MgO (Fm-3m), Ga on Mg's site next to a vacancy of Mg, charge 0, spin 1/2, about Cs symmetry, nucleus: O with 6 Mg at 2.08 to 2.14 Å, 2.94 Å from the atom with the most spin, mean of 2 alike by r2SCAN on HSE06 geometries (remark: HSE06, which gave the structure, may spread the hole too far) → ¹⁷O NQCC -0.68 MHz, spin-up minus spin-down electron count in the atom's Voronoi cell 0.032 electrons